{"formula": "rhombohedral CaSnF6 (01-12) on top of hexagonal MoSe2 (0001)", "xc": "r2SCAN+rVV10 with HSE06 band edges", "valence offset (film less substrate) [eV]": -5.55, "conduction offset (film less substrate) [eV]": 1.01}
{"formula": "tetragonal PtS (101) on top of cubic Si (111)", "xc": "r2SCAN+rVV10 with HSE06 band edges", "valence offset (film less substrate) [eV]": -0.249, "conduction offset (film less substrate) [eV]": 0.202}